{"compound": "amorphous Ga2O3", "system": "Ga atom (with a share of the trapped electrons; neighbours O at 1.83, 1.89 and 1.95 Å; nearest metal Ga at 2.52 Å; 1.42 Å from the defect) at an O vacancy (charge 0; the missing O was bonded to 3 Ga; nearest metals Ga at 1.4 Å, Ga at 1.8 Å, Ga at 2.2 Å, Ga at 2.8 Å and Ga at 3.0 Å)", "method": "r²SCAN", "remark": "such values missed their lab check; a learned potential made the glass", "quadrupole coupling C_Q of ⁷¹Ga [MHz]": 19.2, "field-gradient asymmetry η": 0.57}